Simulation summary

RuPt2Ni (P4/mmm) was studied in DFT-PBE (remark: without LO-TO splitting), where its ω_max(Γ) equals 209 cm^-1. Au2CuInSn4 (P2/m) (+2.25% uniaxial strain along [100]) was studied in DFT-r2SCAN, where its distance from In to its farthest first-shell neighbor equals 3.224 Å and its average lateral strain equals -0.772 %. Within HSEsol, Ge2SnTiO6 (R3m) is found to have a calculated E_g of 2.49 eV. HfNb3S8 (I-42m) was studied in PET-OMat-S (machine-learned potential) (remark: without LO-TO splitting), where its ω_max(Γ) equals 383 cm^-1. Within DFT-PBE, erbium monosulfide (F-43m) ((001) plane strained biaxially by -2.25%, remaining dimensions unchanged) is found to have a net spin moment of 1.18 μB/atom. Within WC, ordered Mg0.5Zn0.5Te (R3m) is found to have an atomic volume of 30.6 Å³ per atom. Within DFT-PBEsol, cerium (P63/mmc) (remark: doubtful) is found to have a mean density of states in a window of roughly ±0.4 eV centred on E_F of 3.175 states/eV per atom. Mg7Ta (Fm-3m) was studied in DFT-PBE, where its atomic volume equals 21.1 Å³ per atom.